TaNb2Mo3 [P-3m1, #164], (02-21) surface by r²SCAN → surface energy γ 3.13 J/m^2